Computed values

When the etch step (*O)3SiF + HF(g) → (*O)2SiF2 + *OH (HF breaking the Si-O back bond; biaxially strained by +2%) on α-cristobalite SiO2(101) surface with 4.9 single silanols/nm² (simulation cell of 1.70 nm²) is calculated with transition-state theory on HSE06-D3(BJ)//r2SCAN+rVV10 (remark: r2SCAN+rVV10 missed its lab check on barriers; a higher saddle may lie on the way), the log10 of the rate of crossing the barrier in s⁻¹ (from the gas at 1 Torr, per free site, 250 °C) is -6.3, the log10 of the rate of crossing the barrier in s⁻¹ (from the gas at 1 Torr, per free site, 600 °C) is -2.8, the log10 of the rate constant of crossing the barrier in s⁻¹ (from the adsorbed state, 25 °C) is -13.8, the log10 of the rate constant of crossing the barrier in s⁻¹ (from the adsorbed state, 250 °C) is -2.5 and the log10 of the rate constant of crossing the barrier in s⁻¹ (from the adsorbed state, 600 °C) is 3.6. When the etch step CF3I(g) → CF3 (on 1 O and 1 Zr) + I (on 2 Zr), with the surface's O-Zr formed (CF3I breaking its C-I bond) on clean m-ZrO2(001) (surface area of 1.07 nm² per cell) is calculated with transition-state theory on RPBE//r2SCAN+rVV10 (remark: not checked against measurements; the surface is metastable, as it has a lower form), the log10 of the rate of crossing the barrier in s⁻¹ (from the gas at 1 Torr, per free site, 25 °C) is -35.2, the log10 of the rate of crossing the barrier in s⁻¹ (from the gas at 1 Torr, per free site, 250 °C) is -19.7 and the log10 of the rate of crossing the barrier in s⁻¹ (from the gas at 1 Torr, per free site, 600 °C) is -11.2. When the etch step (*Ge)3Ge(OCH3) + HCl(g) → (*Ge)2GeCl(OCH3) + *GeH (HCl breaking the Ge-Ge back bond) on Ge(111):H with one H per top Ge (surface area of 1.25 nm² per cell) is calculated with transition-state theory on HSE06-D3(BJ)//r2SCAN+rVV10 (remark: r2SCAN+rVV10 missed its lab check on barriers), the log10 of the rate of crossing the barrier in s⁻¹ (from the gas at 1 Torr, per free site, 25 °C) is -23.6, the log10 of the rate of crossing the barrier in s⁻¹ (from the gas at 1 Torr, per free site, 250 °C) is -12.2, the log10 of the rate of crossing the barrier in s⁻¹ (from the gas at 1 Torr, per free site, 600 °C) is -6.0, the log10 of the rate constant of crossing the barrier in s⁻¹ (from the adsorbed state, 25 °C) is -21.4, the log10 of the rate constant of crossing the barrier in s⁻¹ (from the adsorbed state, 250 °C) is -6.8 and the log10 of the rate constant of crossing the barrier in s⁻¹ (from the adsorbed state, 600 °C) is 1.0. We ran transition-state theory on HSE06-D3(BJ)//r2SCAN+rVV10 on the etch step (*NH)(*O)SiF2 + HF(g) → (*NH)SiF3 + *OH (HF breaking the Si-O back bond, with a neighbouring group of the surface as the proton's relay; once the site has reacted with 1 HF) on amorphous Si2N2O surface bearing 1.7 NH2 groups, 3.4 OH groups and 3.4 NH groups per square nanometer (at the Si initially bonded to F at 1.58 and 1.60 Å, O at 1.62 Å and N at 1.68 Å, breaking its 1.62 Å bond, 1.18 nm² cell) (remark: r2SCAN+rVV10 missed its lab check on barriers; a higher saddle may lie on the way; its edge-sharing tetrahedra may be unusually reactive; one patch of a glass that a learned potential made; one site of one small amorphous model; the surface is metastable, as it has a lower form) and found that its log10 of the rate of crossing the barrier in s⁻¹ (from the gas at 1 Torr, per free site, 250 °C) is -0.6, its log10 of the rate of crossing the barrier in s⁻¹ (from the gas at 1 Torr, per free site, 600 °C) is 0.3, its log10 of the rate constant of crossing the barrier in s⁻¹ (from the adsorbed state, 25 °C) is -8.1, its log10 of the rate constant of crossing the barrier in s⁻¹ (from the adsorbed state, 250 °C) is 0.6 and its log10 of the rate constant of crossing the barrier in s⁻¹ (from the adsorbed state, 600 °C) is 5.2. We ran transition-state theory on HSE06-D3(BJ)//r2SCAN+rVV10 on the etch step (*N)2(*NH)Sn(NH2) + HF(g) → (*N)2(*NH)SnF + NH3(g) (HF replacing NH2; Sn in place of the reacting Si atom) on (0001) surface of β-Si3N4 terminated by NH2 (6.0 nm⁻²) and NH (6.0 nm⁻²) (simulation cell of 1.50 nm²) (remark: r2SCAN+rVV10 missed its lab check on barriers) and found that its log10 of the rate of crossing the barrier in s⁻¹ (from the gas at 1 Torr, per free site, 600 °C) is 4.9, its log10 of the rate constant of crossing the barrier in s⁻¹ (from the adsorbed state, 25 °C) is 6.3, its log10 of the rate constant of crossing the barrier in s⁻¹ (from the adsorbed state, 250 °C) is 9.0 and its log10 of the rate constant of crossing the barrier in s⁻¹ (from the adsorbed state, 600 °C) is 10.4. We ran transition-state theory on HSE06-D3(BJ)//r2SCAN+rVV10 with a ωB97M-V cluster correction on the etch step (*Si)2(*SiF)SiF + CF2(g) → (*Si)(*SiF)SiF-CF2-*Si (CF2 inserting into the Si-Si back bond) on (2×1)-reconstructed Si(100) surface with each dimer atom capped by a single F (simulation cell of 1.18 nm²) (remark: r2SCAN+rVV10 missed its lab check on barriers; a barrierless path may exist; a lower path may exist) and found that its log10 of the rate of crossing the barrier in s⁻¹ (from the gas at 1 Torr, per free site, 25 °C) is -7.5, its log10 of the rate of crossing the barrier in s⁻¹ (from the gas at 1 Torr, per free site, 250 °C) is -4.0, its log10 of the rate of crossing the barrier in s⁻¹ (from the gas at 1 Torr, per free site, 600 °C) is -1.9, its log10 of the rate constant of crossing the barrier in s⁻¹ (from the adsorbed state, 25 °C) is -0.3 and its log10 of the rate constant of crossing the barrier in s⁻¹ (from the adsorbed state, 250 °C) is 4.6. We ran transition-state theory on HSE06-D3(BJ)//r2SCAN+rVV10 on the ligand transfer O* + SO2Cl2 → O-SO2Cl* + Cl*, which hands Cl to a top Sc atom (originally bonded to 5 O) on clean bixbyite Sc2O3(111) (surface area of 1.67 nm² per cell) (remark: not checked against measurements; the ligand ends on another atom) and found that its log10 of the rate of crossing the barrier in s⁻¹ (from the gas at 1 Torr, per free site, 250 °C) is 4.2, its log10 of the rate of crossing the barrier in s⁻¹ (from the gas at 1 Torr, per free site, 350 °C) is 3.6, its log10 of the rate constant of crossing the barrier in s⁻¹ (from the adsorbed state, 150 °C) is 5.6, its log10 of the rate constant of crossing the barrier in s⁻¹ (from the adsorbed state, 250 °C) is 6.8 and its log10 of the rate constant of crossing the barrier in s⁻¹ (from the adsorbed state, 350 °C) is 7.7.